When the reaction Sc(MeCp)3* → Sc(cyclo[C(CH2)CHCHCHCH])(MeCp)2* + H* on Al/Sc-terminated Al3Sc(111) precovered with 6.9 H per nm² (surface cell area 2.03 nm²) is calculated with RPBE//rev-vdW-DF2 (remark: the surface itself rearranges; the barrier may be too high, as the path starts above the reactants' lowest state; the search may have missed a lower arrangement of the layer; the reactant is unbound in this method, so this means little), the intrinsic activation energy of the surface step, from the adsorbed reactant is 1.53 eV.
When aqueous [Cr(C2H8N2)(OH)(H2O)3]²⁺ (octahedral, quartet, ligand bound by 2 amine N; ligand, in any protonation state: ethylenediamine) is calculated with ωB97M-V/SMD//B3LYP-D4 with no outer waters, the energy of the highest occupied molecular orbital is -10.053 eV, the LUMO eigenvalue (state may have diffuse character) is 0.409 eV, the Gibbs energy of solvation in a continuum solvent is -902.4 kJ mol⁻¹ and the dipole moment (origin at the center of mass) is 9.40 D.
When a C atom (bonded to 3 H and Si; C-Si 1.85 Å) of intact adsorbed SiMe3(NHSiMe3) on dried amorphous SiO2, with strained, exposed Si and 1.4 free OH per nm² (coverage 0.69 per nm²) is calculated with r²SCAN ΔSCF on r²SCAN+rVV10 geometries (remark: not checked against measurements; one small patch, and a learned potential made the glass; the surface is metastable, as it has a lower form), the core-level C 1s binding-energy shift (relative to C bonded to 3 H and Si in gaseous SiMe3(NHSiMe3)) is 0.28 eV.
We ran DD-PBE0 on HSE06 geometries on the Ca-Cu pair (Ca_Al–Cu_i) in α-aluminium oxide (charge +1, spin 1/2, about C1 symmetry, nucleus: O with 1 Cu at 1.86 Å, 3 Al at 1.87 to 2.08 Å and 1 Ca at 2.31 Å, 1.86 Å from the atom with the most spin) and found that its isotropic hyperfine parameter a for ¹⁷O is -39.1 MHz, its ¹⁷O anisotropic hfi parameter (A∥ − a)/2 is -17.8 MHz, its CQ(¹⁷O) is -2.79 MHz and its N↑ − N↓ in the atom's Voronoi cell is 0.093 electrons.
We ran TASK on interstitial O near the interfaces of ZrO2 on an interfacial SiO2 layer on Si(001) (amorphous SiO2 side, 0.9 Å from Si/SiO2 interface 1 at the upper Si(001) face, +1 charge state bonded to 2 Si, -2 state to 2 Si) (remark: one site in one model; a metastable level in HSE06; its rebonding leaves an atom further out short of a bond; the defect moves or rebonds away from this site; not converged with the cell's size; the same calculation in HSE06 missed its lab check) and found that its (0/-1) charge transition level above the Si VBM is 0.64 eV.
When a P-on-O substitution (P_O) in cubic yttrium(III) oxide (space group Ia-3) is calculated with DD-RSH-CAM, the dNN(P–O) at q = +7 is 1.51 angstrom and the off-centre displacement of the P atom at charge +7 is 2.36 angstrom.
When H2SO5 oxidation of the Si–H bond in Si(OSiH3)3-H in water (cluster model of native oxide on Si) (nonconcerted oxidation, 3 additional explicit H₂O, 1 M preformed etchant complex) is calculated with ωB97M-V/SMD//B3LYP-D4 (remark: this method missed its lab check), the reactant complex (RC) electronic energy relative to infinitely separated reactants is -30.5 kJ mol⁻¹, the ΔE_elec of the intermediate (adduct) vs. separated reactants is 21.8 kJ mol⁻¹, the electronic energy of the second transition state relative to the separated reactants (H-O forms, Si-H breaks, O-O breaks and 2 H transfers) is 62.6 kJ/mol and the product complex (PC) electronic energy relative to infinitely separated reactants is -503.5 kJ mol⁻¹.
When a Si atom (bonded to 4 O, and to O of the surface) of intact adsorbed Si(OEt)4 on bare MgO(100) (coverage 0.71 per nm²) is calculated with PBEsol ΔSCF on r²SCAN+rVV10 geometries (remark: its lab check passed, but had no case like this), the Si 2p3/2 core-level binding energy (CLBE, from the surface's pre-adsorption vacuum level, aligned to one measured peak) is 106.91 eV.
When a Zn atom (neighbours O at 1.91, 1.91, 2.09 and 2.21 Å; nearest metal Ga at 3.12 Å; 2.15 Å from the defect) at an O vacancy (charge +2; the missing O was bonded to 2 In and 1 Zn; nearest metals Zn at 2.2 Å, In at 2.3 Å, In at 2.4 Å, Zn at 2.7 Å and In at 3.0 Å) in amorphous In-Ga-Zn oxide (In:Ga:Zn = 3:1:2) is calculated with LAK ΔSCF on r²SCAN geometries (remark: not checked against measurements; a learned potential made the glass; includes a lasting rearrangement of the glass; without the cell's charged background, about 0.2 eV higher per unit of positive charge), the Zn 2p core-level binding energy shift relative to the Zn average in the defect-free film is 0.15 eV.
When the vacancy-H pair (V_Ga–H_i) in beta-gallia (space group C2/m) (Ga site with 4 O ligands, mean bond length 1.84 Å, net spin moment 1 μB when the charge is +1 and 2 μB when it is 0, metastable geometry at charge +1) is calculated with r²SCAN (remark: may be a broken-symmetry spin state; one charge is never the lowest (negative U); the spin is unsure; from an extrapolated curve; such values missed their lab check), the ΔE_rel at q = +1, initial geometry q = 0 is 0.78 eV and the Huang-Rhys parameter for charge state +1, from the relaxed geometry of charge state 0 is 18.
We ran rev-vdW-DF2 on hydrogen loss from adsorbed CH3CCH2 (CH3CCH2* → CH3CCH* + H*) on the Ni/Si-terminated NiSi(010) slab with bulk axes b < a < c (remark: this method missed its lab check) and found that its intrinsic activation energy of the surface step, from the adsorbed reactant is 0.64 eV.
When an O atom (neighbours Ga at 1.84 Å (which has 4 O), Ga at 1.96 Å (5 O), In at 2.11 Å (5 O)) in amorphous In-Ga-Zn oxide (In:Ga:Zn = 1:4:1) (defect-free, quenched sample 3, 1 eV broadening, energy scale calibrated to ZnO's measured peak) is calculated with r²SCAN with a full core hole (remark: such values missed their lab check; a learned potential made the glass), the oxygen K-edge photoabsorption onset (defined by σ reaching 0.25 Mb) is 532.25 eV, the O K-edge XAS centroid (528–548 eV) is 538.66 eV, the position of the 1st of 3 absorption peaks at the O K edge is 533.9 eV, the hν at the 2nd of 3 O K-edge absorption maxima is 536.0 eV and the O K-edge XANES peak position (peak 3 of 3) is 538.7 eV.
When a Ga atom (bonded to 4 O; 3.04 Å from the defect) at interstitial H (charge -1; as H on metal; nearest metals Ga at 1.6 Å, Zn at 1.9 Å, Ga at 3.0 Å, Ga at 3.3 Å and Ga at 3.6 Å) in amorphous GaZnO_x (Ga/Zn = 2/1) is calculated with r²SCAN (remark: such values missed their lab check; a learned potential made the glass; usually not the lowest form at this charge; includes a lasting rearrangement of the glass), the quadrupole interaction constant C_Q of the ⁷¹Ga nucleus is -12.6 MHz and the electric field gradient asymmetry parameter is 0.36.
We ran r²SCAN+rVV10 on Re4 cluster adsorbed on the bare WC(0001) surface with W termination (most stable configuration found, no reaction with the surface) (remark: this method missed its lab check) and found that its Eb/n relative to isolated adatoms (positive = attractive) is 0.40 eV, its detachment energy of one atom to an isolated adatom is 0.95 eV, its formation energy per metal atom (reference: bulk metal) is 1.29 eV, its Eb = (E_slab + n E_atom − E_cluster/slab)/n is 6.67 eV and its energy required to break up into separate 2- and 2-atom clusters on the surface is 1.69 eV.
When the Ge–H bond of GeH(SiH3)2–H, a SiGe cluster model, cleaved by HF2⁻ with NH4⁺ in water (3 extra explicit H2O, [preassociated etchant] = 1 M, direct route, no adduct) is calculated with ωB97M-V/C-PCM//B3LYP-D4 (remark: this method missed its lab check; the change with temperature is unreliable; ωB97M-V's barriers for Ge and SiGe are far above those from measured etch rates), the log10 of the per-bond transition state theory rate in s⁻¹ at 80 °C with 1 M preformed etchant complex is -9.2.
When the gas-phase reaction Ru(C2H5)Cp(CO)2 + Si(NH2)(OSiH3)3 → Ru(NHSi(OSiH3)3)Cp(CO)2 + C2H6 (second reactant: a molecular model of an amino group on oxide; surface modeled: silicon oxynitride) is calculated with transition-state theory with Eckart tunneling on ωB97M-V//ωB97X-D3(BJ) (remark: not checked against measurements), the log₁₀ reaction probability per collision (100 °C, high-pressure limit) is -35.5, the log₁₀ reaction probability per collision (200 °C, high-pressure limit) is -29.7, the log₁₀ reaction probability per collision (300 °C, high-pressure limit) is -25.9 and the log₁₀ reaction probability per collision (400 °C, high-pressure limit) is -23.2.